{"compound": "Bi₃SbS₆", "space_group": "P2₁/m, no. 11", "method": "HSE06 with spin-orbit coupling", "excess of the least direct gap over the band gap by HSE06 with spin-orbit coupling [eV]": 0.03, "narrowing of HSE06's band gap by spin-orbit coupling [eV]": 0.42}
{"compound": "In₂GeSe", "space_group": "I4̄2d, no. 122", "method": "HSE06 with spin-orbit coupling", "excess of the least direct gap over the band gap by HSE06 with spin-orbit coupling [eV]": 0.00, "narrowing of HSE06's band gap by spin-orbit coupling [eV]": 0.10}
{"compound": "CuIn2AsS2", "space_group": "I-4m2", "method": "HSE06 with spin-orbit coupling", "excess of the least direct gap over the band gap by HSE06 with spin-orbit coupling [eV]": 0.00, "narrowing of HSE06's band gap by spin-orbit coupling [eV]": 0.01}
{"compound": "silver scandium sulfide (AgSc₅S₈)", "space_group": "F4̄3m, no. 216", "method": "HSE06 with spin-orbit coupling", "excess of the least direct gap over the band gap by HSE06 with spin-orbit coupling [eV]": 0.00, "narrowing of HSE06's band gap by spin-orbit coupling [eV]": 0.01}